{"formula": "rubidium oxide (RbO)", "sg": "Immm", "case": "(100) slab, 10.4 Å film", "xc": "r2SCAN meta-GGA", "electron affinity [eV]": 0.7}